First-principles data

| compound | space group | system | functional | work function Φ [eV] |
|---|---|---|---|---|
| lanthanum titanium trioxide(100) slab | No. 12 | 13.1 Å film | DFT-PBEsol | 1.86 |
| NaMoF6 | Fm-3m | (001) surface, 12.6 Å film | DFT-PBEsol | 5.40 |
| V3Zn2N(001) slab | No. 213 | 8.1 Å film | r²SCAN+rVV10 | 4.15 |
| SrZn2Sn2(100) slab | No. 11 | 14.0 Å film | r²SCAN+rVV10 | 3.75 |